Computed values

r2SCAN predicts that monoclinic Cs2CuHS2 (space group P21/m, no. 11) has a volume of 32.8 Å³ per atom.
r2SCAN+rVV10 gives the (11-20) surface plane of Zr2AlN MAX phase a surface energy of 2.14 J/m^2.